Computed values

asymmetric Σ75 grain boundary (3 -4 0)/(2 -11 10) (52.2°) of Ir (fcc) with N at the interface, lowest-lying configuration found, 3.61 solute atoms nm⁻²; DFT (PBEsol) (remark: not checked against measurements; the solute changed the boundary's structure); average segregation energy per solute atom (reference: most stable site in bulk Ir, negative if bound) -2.07 eV